| formula | system | theory | Bader charge on the reacting Si atom in the transition state [e] | Bader charge on the reacting Cl atom in the transition state [e] | Bader charge on the reacting H atom in the transition state [e] |
|---|---|---|---|---|---|
| 4H-SiC(0001) with all other sites capped by H | reaction H(g) + SiH2Cl* → SiH2* + HCl(g) (abstraction by a radical) at a surface Si atom, co-adsorbed H on an adjacent Si, slab supercell with 0.98 nm² surface area per side | r2SCAN+rVV10 | 1.80 | -0.61 | 0.08 |